DFT results

The V_As^0 defect in hexagonal MoAs (P63/mmc) (32-atom supercell, Mo-rich conditions) was studied in SevenNet-l3i5 (machine-learned potential), where its E_f equals 1.29 eV.
The V_Re^0 defect in tetragonal WReO6 (P4/mmm) (32-atom cell, chemical potentials of the pure elements) was studied in PET-OMAD-S (machine-learned potential), where its E_f equals 12.71 eV.
Within PET-OMat-S (machine-learned potential), the V_As^0 defect in trigonal CaMg2As2 (P-3m1) (30-atom cell, chemical potentials of the pure elements) is found to have an E_f of 3.14 eV.
The V_Ti^0 defect in trigonal TiSn2S4Se2 (P-3m1) (36-atom cell, chemical potentials of the pure elements) was studied in PBE+D3(BJ), where its E_f equals 7.02 eV.